First-principles data

| formula | space group | system | theory | work function [eV] |
|---|---|---|---|---|
| SrRu2SiP | I4mm | (103) surface, ending in Ru over Si | r2SCAN meta-GGA | 3.72 |
| Ba3YMnS6 | R-3c | (01-12) surface, ending in half a plane of S over Ba | r²SCAN+rVV10 | 3.99 |
| Ba<sub>3</sub>Sb<sub>4</sub>O(011) | P2<sub>1</sub>/c | Sb termination above Sb | r²SCAN+rVV10 | 4.22 |
| HfTaC2 | P4/mmm | (110) surface, ending in HfTaC2 over HfTaC2 | r2SCAN meta-GGA | 3.42 |
| HfNi<sub>3</sub>(10-11) | R-3m | a half-occupied layer of Ni termination above 2 Ni and Ni | r2SCAN meta-GGA | 4.59 |
| D022 VPd3 | I4/mmm | (101) surface, ending in Pd over V | r2SCAN meta-GGA | 4.19 |
| MgMnRh<sub>4</sub>Ga<sub>2</sub>(101) | P4/mmm | a half-occupied layer of Rh termination above MgMn | r2SCAN meta-GGA | 4.09 |
| Co<sub>5</sub>Pt<sub>7</sub>(31-3) | Cm | Co<sub>5</sub>Pt<sub>7</sub> termination above Co<sub>5</sub>Pt<sub>7</sub> | r2SCAN meta-GGA | 5.18 |
| Ti<sub>3</sub>VC<sub>3</sub>(110) | Cmcm | a half-occupied layer of TiC termination above TiC | r2SCAN meta-GGA | 3.58 |
| Ba2InGa3Al4 | P-4m2 | (001) surface, ending in Ga over 2 Al | r2SCAN meta-GGA | 4.33 |
| Ba6Si2O | P21/c | (010) surface, ending in Ba over Ba and Si | r2SCAN meta-GGA | 1.95 |
| Pt<sub>2</sub>CuAl(001) | P4/mmm | a half-occupied layer of CuAl termination above 2 Pt | r2SCAN meta-GGA | 4.35 |
| MnCo5Al4 | P4/mmm | (001) surface, ending in Al over Co | r2SCAN meta-GGA | 3.67 |
| LaPd<sub>4</sub>In<sub>2</sub>(101) | I4/mmm | 2 Pd termination above In | r2SCAN meta-GGA | 4.40 |
| UAl<sub>2</sub>(100) | Fd-3m | 2 Al termination above U | r2SCAN meta-GGA | 4.10 |
| Ag2Mn3V3O12 | C2/c | (110) surface, ending in O over O, MnO2 and V | r2SCAN meta-GGA | 5.71 |